stannite CuInSe4Zn2; HSE06 + SOC; Seebeck coefficient S (undoped, DOS scattering, 900 K): -760 uV/K
CaMg2Bi2 (space group P-3m1); HSE06 + SOC; Seebeck coefficient S (undoped, DOS scattering, 300 K): 237 uV/K; Seebeck coefficient S (undoped, DOS scattering, 600 K): 226 uV/K
As2Sn2Te5 (space group P-3m1); r²SCAN + SOC (remark: The undoped crystal's own electrons and holes change the coefficient by 10 μV/K or more up to 10¹⁹ per cm³ at 300 K, up to 10²⁰ at 600 K and up to 10²⁰ at 900 K, and the second set's often at heavier doping and lower temperature too. Those values hang on the gap, and on giving electrons and holes the same relaxation time. r2SCAN usually makes a gap too narrow); Seebeck coefficient S (undoped, DOS scattering, 300 K): 15 uV/K
CdAl4P4Se (space group R3m); HSE06 + SOC; Seebeck coefficient S (undoped, DOS scattering, 900 K): -744 uV/K
CuInZrS3 (space group Cmcm); r²SCAN + SOC (remark: The undoped crystal's own electrons and holes change the coefficient by 10 μV/K or more up to 10¹⁸ per cm³ at 600 K and up to 10¹⁹ at 900 K, and the second set's often at heavier doping and lower temperature too. Those values hang on the gap, and on giving electrons and holes the same relaxation time. r2SCAN usually makes a gap too narrow. HSE06 gives these bands a gap of 1.14 eV); Seebeck coefficient S (undoped, DOS scattering, 300 K): 701 uV/K
gold iodide (AuI) (space group P42/ncm); HSE06 + SOC; Seebeck coefficient S (undoped, DOS scattering, 900 K): 906 uV/K
ZnInGeAs3 (space group Cm); HSE06 + SOC; Seebeck coefficient S (undoped, DOS scattering, 300 K): -417 uV/K; Seebeck coefficient S (undoped, DOS scattering, 600 K): -208 uV/K; Seebeck coefficient S (undoped, DOS scattering, 900 K): -143 uV/K
hafnium ruthenium antimonide (Hf2Ru3Sb2) (space group R3m); HSE06 + SOC; Seebeck coefficient S (undoped, DOS scattering, 600 K): 862 uV/K; Seebeck coefficient S (undoped, DOS scattering, 900 K): 573 uV/K
AgAuAl2O4 (space group P-6m2); r²SCAN + SOC (remark: The undoped crystal's own electrons and holes change the coefficient by 10 μV/K or more up to 10¹⁸ per cm³ at 600 K and up to 10¹⁹ at 900 K, and the second set's often at heavier doping and lower temperature too. Those values hang on the gap, and on giving electrons and holes the same relaxation time. r2SCAN usually makes a gap too narrow. HSE06 gives these bands a gap of 1.36 eV); Seebeck coefficient S (undoped, DOS scattering, 300 K): -895 uV/K
Ag3InAl2Se6 (space group I-4); HSE06 + SOC; Seebeck coefficient S (undoped, DOS scattering, 900 K): -962 uV/K
sodium zinc arsenide (NaZnAs) (space group P4/nmm); HSE06 + SOC; Seebeck coefficient S (undoped, DOS scattering, 600 K): -927 uV/K; Seebeck coefficient S (undoped, DOS scattering, 900 K): -608 uV/K
Ca3Ga5 intermetallic (space group Cmcm); HSE06 + SOC; Seebeck coefficient S (undoped, DOS scattering, 300 K): 3 uV/K; Seebeck coefficient S (undoped, DOS scattering, 600 K): 6 uV/K; Seebeck coefficient S (undoped, DOS scattering, 900 K): 10 uV/K
Ca4GeN4 (space group P21/c); r²SCAN + SOC; Seebeck coefficient S (undoped, DOS scattering, 900 K): -987 uV/K
YMoB4 (space group Pbam); HSE06 + SOC; Seebeck coefficient S (undoped, DOS scattering, 300 K): -48 uV/K
Ba5In4S7Te4 (space group Imm2); HSE06 + SOC; Seebeck coefficient S (undoped, DOS scattering, 900 K): -986 uV/K
LaZnSn (space group P63/mmc); HSE06 + SOC; Seebeck coefficient S (undoped, DOS scattering, 300 K): -5 uV/K; Seebeck coefficient S (undoped, DOS scattering, 600 K): -6 uV/K
Sb8Te9 (space group R-3m); HSE06 + SOC; Seebeck coefficient S (undoped, DOS scattering, 300 K): -30 uV/K; Seebeck coefficient S (undoped, DOS scattering, 600 K): -26 uV/K; Seebeck coefficient S (undoped, DOS scattering, 900 K): -22 uV/K
NiHf2S4 (space group Cm); HSE06 + SOC; Seebeck coefficient S (undoped, DOS scattering, 600 K): 369 uV/K; Seebeck coefficient S (undoped, DOS scattering, 900 K): 175 uV/K
BaCa2Sb2 (space group P-3m1); r²SCAN + SOC (remark: The undoped crystal's own electrons and holes change the coefficient by 10 μV/K or more up to 10¹⁸ per cm³ at 900 K, and the second set's often at heavier doping and lower temperature too. Those values hang on the gap, and on giving electrons and holes the same relaxation time. r2SCAN usually makes a gap too narrow. HSE06 gives these bands a gap of 1.62 eV); Seebeck coefficient S (undoped, DOS scattering, 600 K): -716 uV/K
As4SiTe7 (space group P-3m1); HSE06 + SOC; Seebeck coefficient S (undoped, DOS scattering, 600 K): -138 uV/K; Seebeck coefficient S (undoped, DOS scattering, 900 K): -97 uV/K
cesium cerium chloride (Cs2CeCl6) (space group P-3m1); r²SCAN + SOC (remark: The undoped crystal's own electrons and holes change the coefficient by 10 μV/K or more up to 10¹⁹ per cm³ at 900 K, and the second set's often at heavier doping and lower temperature too. Those values, of which some even have their sign reversed, hang on the gap, and on giving electrons and holes the same relaxation time. r2SCAN usually makes a gap too narrow. HSE06 gives these bands a gap of 3.09 eV; The electrons are so heavy that they may hop rather than move in bands, which the calculation assumes); Seebeck coefficient S (undoped, DOS scattering, 900 K): 1093 uV/K
AuS2Sb2 (space group P21/m); HSE06 + SOC; Seebeck coefficient S (undoped, DOS scattering, 300 K): 10 uV/K; Seebeck coefficient S (undoped, DOS scattering, 600 K): 10 uV/K; Seebeck coefficient S (undoped, DOS scattering, 900 K): 7 uV/K
β-BaCu2S2; HSE06 + SOC; Seebeck coefficient S (undoped, DOS scattering, 900 K): -810 uV/K
lanthanum magnesium zinc sulfide (La2MgZnS5) (space group Cmc21); HSE06 + SOC; Seebeck coefficient S (undoped, DOS scattering, 900 K): -901 uV/K